Calculated properties

Crystal & Symmetry & Theory & Result \\
\hline
Pt$_{5}$Ni & C2/m & DFT (r2SCAN) & elastic stiffness C46 -21.9 GPa \\
La$_{4}$CaSe$_{5}$ & I4/m & r2SCAN+rVV10 & magnitude of e²qQ/h at the La site 5.65 MHz; highest pure quadrupole resonance frequency of lanthanum 1.19 MHz \\
PuNi4Au & F-43m & DFT (r2SCAN) & plasma frequency 2.42 eV; root-mean-square Fermi velocity 2.49 ×10⁵ m/s; ρ$_{0λ}$ product 23.9 ×10⁻¹⁶ Ω m²; degree of transport spin polarisation -3 % \\
Ga$_{4}$AgPt$_{3}$La$_{2}$ & P-4m2 & DFT (r2SCAN) & plasma frequency 4.24 eV; root-mean-square Fermi velocity 4.82 ×10⁵ m/s; ρ$_{0λ}$ product 13.9 ×10⁻¹⁶ Ω m²; ω$_{p}$,min 2.60 eV; largest principal value of ω$_{p}$ 4.86 eV; ρ$_{0λ}$ along the best axis 10.6 ×10⁻¹⁶ Ω m² \\
Ir$_{3}$Mg & Imm2 & DFT (r2SCAN) & ε$_{1}$ at 633 nm -5.9; absorptive part ε$_{2}$ of the complex permittivity for 633 nm light 30 \\
Ca2Ni2Ge3 & Cmcm & DFT (r2SCAN) & Ca-3d N(E$_{F}$) per eV per Ca atom 0.27; Ni-3d N(E$_{F}$) per eV per Ni atom 0.62; Ge-4s N(E$_{F}$) per eV per Ge atom 0.022; Ge-4p N(E$_{F}$) per eV per Ge atom 0.36 \\
Ag$_{3}$In$_{2}$P$_{3}$O$_{12}$ & C2/c & DFT (r2SCAN) & elastic stiffness C11 153 GPa; elastic stiffness C12 63.6 GPa; elastic stiffness C13 90.6 GPa; elastic stiffness C22 150 GPa; elastic stiffness C23 66.3 GPa; elastic stiffness C33 181 GPa \\
In$_{5}$Ag$_{3}$Ba$_{2}$ & P-4m2 & DFT (r2SCAN) & density of states at the Fermi energy 0.45 per eV per atom \\